Calculations on a Rh_Si center in zircon-type ZrSiO4 with hybrid DFT (HSE06) yield a shortest Rh–O separation, defect charge +2 of 1.74 Å, a Rh off-site displacement, q = +2 of 0.30 Å, a shortest Rh–O separation, defect charge +1 of 1.78 Å, a Rh off-site displacement, q = +1 of 0.00 Å, a shortest Rh–O separation, defect charge 0 of 1.84 Å and a Rh off-site displacement, q = 0 of 0.01 Å.